{"formula": "Bi 6-mer on clean Ge(100) reconstructed p(2×2) with buckled dimers", "case": "most stable three-dimensional or standing geometry", "xc": "r²SCAN+rVV10", "remark": "may include a change of the surface itself", "shortest Bi-Bi distance within the cluster [Å]": 3.00, "shortest distance to a surface Ge atom [Å]": 2.69, "net Bader charge on the cluster [e]": 0.34, "net Hirshfeld spin moment on the cluster [μB]": 0.0, "adhesion energy against the free cluster frozen in this shape (positive if bound) [eV]": 8.43}
{"formula": "a 3-atom Bi cluster on bare CoSi2(111), ending in a Si-Co-Si trilayer", "case": "lowest heaped or upright form", "xc": "r²SCAN+rVV10", "shortest Bi-Bi distance within the cluster [Å]": 2.98, "shortest distance to a surface Si atom [Å]": 2.66, "net Bader charge on the cluster [e]": 0.44, "net Hirshfeld spin moment on the cluster [μB]": 0.7, "adhesion energy against the free cluster frozen in this shape (positive if bound) [eV]": 5.17}